First-principles data

* ZnSiO3 in R32: DFT (PBEsol) (remark: doubtful) hole effective mass (harmonic mean over directions) 1.279 m₀
* rhombohedral ScInO3 in R-3, #148: r2SCAN meta-GGA hole effective mass (harmonic mean over directions) 2.298 m₀
* trigonal La5YO9 in P3m1, #156: AM05 (remark: doubtful) hole effective mass (harmonic mean over directions) 2.916 m₀
* monoclinic WMo3S4Te4 in Pm, #6, +3% biaxial strain in (001), no Poisson relaxation: DFT (PBE) hole effective mass (harmonic mean over directions) 0.969 m₀
* orthorhombic LaLuAl2O6 in Imm2, #44, biaxial ε∥ = -1%, (100) plane: DFT (PBE) (remark: doubtful) hole effective mass (harmonic mean over directions) 1.788 m₀
* AlIn3SbP3 in R3m: PBE+D3 hole effective mass (harmonic mean over directions) 0.127 m₀
* trigonal magnesium arsenide, biaxial ε∥ = +1%, (10-10) plane: revTPSS hole effective mass (harmonic mean over directions) 0.195 m₀, energy relative to the unstrained structure 1.129 meV atom⁻¹, avg. in-plane stress (+ = tension) 0.846 GPa
* orthorhombic Hf2ZrSnO8 in Pmm2, #25: DFT (PBE) (remark: doubtful) hole effective mass (harmonic mean over directions) 1.786 m₀
* rhombohedral Ge5Si3 in R3m, #160, [0001] axis strained uniaxially by +2.25%: DFT (PBEsol) hole effective mass (harmonic mean over directions) 0.102 m₀
* tetragonal NaCuTiN2 in P-4m2, #115: DFT (PBEsol) hole effective mass (harmonic mean over directions) 1.457 m₀
* hexagonal MoSeTe in P63mc, #186: MS2 hole effective mass (harmonic mean over directions) 1.140 m₀
* rhombohedral AlGaS3 in R3c, #161: mBJ hole effective mass (harmonic mean over directions) 0.749 m₀